Calculated properties

crystal & space group & case & functional & Bader charge of In (ground state) [e] & change in the Bader charge of In (from the perfect crystal) [e] \\
\hline
bixbyite In$_{2}$O$_{3}$ & Ia-3, No. 206 & H$_{i}$-Al$_{In}$, charge +1, on the In site with 6 O at 2.18 Å, atom: In with 6 O at 2.10 to 2.62 Å, 3.4 Å from the defect & DFT (r2SCAN) & 1.91 & -0.02 \\